{"formula": "single V atom on S-deficient freestanding monolayer 1T-HfS2, one S atom removed from the top surface", "case": "transition-state structure for through-plane migration across the sheet", "xc": "r2SCAN+rVV10", "remark": "the spin state depends on the k-mesh", "Hirshfeld-partitioned spin magnetization on V [Bohr magnetons]": 3.25, "total spin moment M_tot [Bohr magnetons]": 5}
{"formula": "one V atom on defect-free freestanding single-layer 1T-ZrS2", "case": "relaxed adsorption geometry", "xc": "r2SCAN+rVV10", "remark": "the spin state depends on the k-mesh", "Hirshfeld-partitioned spin magnetization on V [Bohr magnetons]": 2.15, "total spin moment M_tot [Bohr magnetons]": 1}